{"compound": "α-cristobalite SiO2(101) with 4.9 single silanols per nm²", "system": "reaction O-B(NMe2)2* + H2O → O-B(NMe2)(OH)* + HNMe2 (co-reactant's ligand exchange; following O-H* + B(NMe2)3 → O-B(NMe2)2* + HNMe2; the grafted B is bonded to one O of the surface), 1.63 nm² cell", "method": "transition-state theory on r²SCAN+rVV10", "remark": "this method missed its lab check on barriers; a lower path may exist", "common logarithm of the rate coefficient in s⁻¹ for reaction from the adsorbed state at T = 300 °C": 5.1, "common logarithm of the rate coefficient in s⁻¹ for reaction from the adsorbed state at T = 400 °C": 6.2}